compound & symmetry & system & theory & remark & result \\
\hline
ordered Hf$_{0.875}$Ti$_{0.125}$O$_2$ & P$\bar{1}$ & - & r²SCAN & - & one-dimensional r.m.s. amplitude of vibration of hafnium atoms at 0 K 0.026 Å; one-dimensional r.m.s. amplitude of vibration of titanium atoms at 0 K 0.038 Å; one-dimensional r.m.s. amplitude of vibration of oxygen atoms at 0 K 0.052 Å \\
Ba2Ta15O32 & R-3 & at 300 K & r²SCAN & - & median mean free path of heat-carrying phonons 28 nm; median group velocity of heat-carrying phonons 1.9 km/s; median relaxation time τ of the heat carriers 14 ps \\
sodalite-type Mg$_4$P$_6$N$_{12}$S & - & hole transport & r²SCAN with spin–orbit coupling & The holes are so heavy that they may hop rather than move in bands, which the calculation assumes & thermopower at 300 K for a doping level of 1e+18 cm⁻³ 811 μV K⁻¹; thermopower at 300 K for a doping level of 1e+19 cm⁻³ 613 μV K⁻¹; thermopower at 300 K for a doping level of 1e+20 cm⁻³ 414 μV K⁻¹; thermopower at 300 K for a doping level of 1e+21 cm⁻³ 216 μV K⁻¹ \\
Ca3Sn2O7 & Cmc21 & - & r²SCAN & signs depend on the cell's orientation & piezoelectric modulus d$_{15}$ -1.1 pC/N; piezoelectric modulus d$_{24}$ 0.8 pC/N; piezoelectric modulus d$_{31}$ -1.8 pC/N; piezoelectric modulus d$_{32}$ -1.4 pC/N; piezoelectric modulus d$_{33}$ 3.1 pC/N \\
Ag2 Cd1 S4 Sn1 & I$\bar{4}$2m & - & HSE06 with spin–orbit coupling & - & undoped a-axis Seebeck coefficient at 900 K -485 μV K⁻¹; intrinsic Seebeck coefficient along the c axis at 900 K -500 μV K⁻¹ \\
Ag1 Cu1 Hg1 Se4 Si1 & I$\bar{4}$ & hole transport & HSE06 with spin–orbit coupling & - & thermopower at 900 K for a doping level of 1e+18 cm⁻³ 423 μV K⁻¹; thermopower at 900 K for a doping level of 1e+19 cm⁻³ 540 μV K⁻¹; thermopower at 900 K for a doping level of 1e+20 cm⁻³ 350 μV K⁻¹; thermopower at 900 K for a doping level of 1e+21 cm⁻³ 179 μV K⁻¹ \\
elpasolite Cs$_2$NaScF$_6$ & Fm$\bar{3}$m & - & HSE06 & - & optical dielectric constant 2.22; index of refraction (n) 1.49; birefringence δ 0.000; electronic zero-frequency reflectivity R(0) 0.039; electronic part of the polarisability (α$_{el}$) 11.9 Å³ per formula unit \\
O3-NaVS2 & R-3m & - & r²SCAN & - & formation energy from the elements -1.33 eV atom⁻¹ \\
Ca1 Cu3 Fe2 O12 Sb2 & Pn$\bar{3}$ & - & r²SCAN+U & - & one-dimensional r.m.s. amplitude of vibration of calcium atoms at 0 K 0.052 Å; one-dimensional r.m.s. amplitude of vibration of copper atoms at 0 K 0.039 Å; one-dimensional r.m.s. amplitude of vibration of iron atoms at 0 K 0.038 Å; one-dimensional r.m.s. amplitude of vibration of antimony atoms at 0 K 0.028 Å; one-dimensional r.m.s. amplitude of vibration of oxygen atoms at 0 K 0.054 Å \\
Bi1 Cu1 S4 Zr1 & Imma & - & HSE06 with spin–orbit coupling & - & undoped Seebeck coefficient α at 600 K (scattering rate ∝ DOS) -432 μV K⁻¹; undoped Seebeck coefficient α at 900 K (scattering rate ∝ DOS) -313 μV K⁻¹ \\
Li4TaNb3O12 & R3 & holes & r²SCAN with spin–orbit coupling & - & thermopower at 300 K for a doping level of 1e+18 cm⁻³ 736 μV K⁻¹; thermopower at 300 K for a doping level of 1e+19 cm⁻³ 538 μV K⁻¹; thermopower at 300 K for a doping level of 1e+20 cm⁻³ 346 μV K⁻¹; thermopower at 300 K for a doping level of 1e+21 cm⁻³ 184 μV K⁻¹ \\
Mg2 Mn1 Nb1 O6 & P1 & at 600 K & r²SCAN+U & - & κ$_L$ along a in a single 100 nm grain 3.5 W/mK; b-axis κ$_{ph}$ within one 100 nm crystallite 3.3 W/mK; lattice thermal conductivity along the c axis within a single 100 nm grain 3.4 W/mK \\